Calculated properties

FeTiO3 (R3c) (on the lattice of MnTiO3) was studied in DFT (PBEsol), where its density of states within about 0.2 eV of the Fermi level equals 0.715 states/eV per atom.

MoVTiN3 (P3m1, #156) (4 GPa) was studied in DFT (PBEsol), where its lattice constant a equals 2.908 Å, its lattice constant c equals 7.444 Å, its density equals 7.211 g/cm³, its mean distance to the nearest neighbour equals 2.063 Å, its shortest distance from V to its first shell of neighbours equals 2.008 Å and its longest distance from V to its first shell of neighbours equals 2.082 Å.